Computed values

When the (10-10) surface of Ca9Sn3O2 (P-3m1) (ending in CaSn over 2 Ca) is calculated with r2SCAN, the work function is 3.21 eV. We ran r2SCAN on a NbV2S(010) slab (Cmcm, no. 63) (S-terminated, with 2 V beneath) and found that its work function is 4.35 eV. We ran r2SCAN on an epsilon-Cu3Sb(011) slab (Pmmn, no. 59) (Cu-terminated, with Cu and Cu beneath) and found that its work function is 4.78 eV. When an AgCu2SbTe4(112) slab (I-42m, no. 121) (terminated by 2 Te, with 2 Te and AgCu2Sb beneath) is calculated with r²SCAN+rVV10, the work function is 5.49 eV. When the (20-1) surface of Ba7SrPd3 (Cm) (ending in 4 Ba over 3 Pd) is calculated with r²SCAN+rVV10, the work function is 2.49 eV. We ran r2SCAN on a Sc6FeAs2(11-20) slab (P-62m, no. 189) (terminated by 2 Sc, with FeAs2 beneath) and found that its work function is 3.07 eV. When the (110) surface of α′-Ag3In (Pm-3m) (ending in 2 Ag over AgIn) is calculated with r2SCAN, the work function is 4.10 eV. When the (010) surface of ScRhO3 (P21/c) (ending in half a plane of O over Sc2O2) is calculated with r2SCAN, the work function is 4.83 eV. We ran r2SCAN on a Ba2GaSn3(001) slab (Cm, no. 8) (Sn-terminated, with Ba beneath) and found that its work function is 3.40 eV. When the (0001) surface of La3YAl8 (P3m1) (ending in half a plane of Al over La and 3 Al) is calculated with r2SCAN, the work function is 2.45 eV. We ran r2SCAN on a Ni7B3(10-11) slab (P6_3mc, no. 186) (terminated by 3 Ni, with Ni beneath) and found that its work function is 4.65 eV. We ran r2SCAN on a Sc5Se7(001) slab (C2/m, no. 12) (Se-terminated, with Sc beneath) and found that its work function is 4.46 eV. When a TaWTe4(100) slab (Cm, no. 8) (Te-terminated, with Te and Ta beneath) is calculated with r²SCAN+rVV10, the work function is 5.08 eV. When a Mg3Mo2Al18(111) slab (Fd-3m, no. 227) (Mg-terminated, with 3 Al beneath) is calculated with r2SCAN, the work function is 4.11 eV. When the (111) surface of TiRhIrZn (F-43m) (ending in half a plane of Rh over Zn) is calculated with r2SCAN, the work function is 4.69 eV. When the (110) surface of Sc3GaC (Pm-3m) (ending in half a plane of Sc over ScGaC) is calculated with r2SCAN, the work function is 2.40 eV.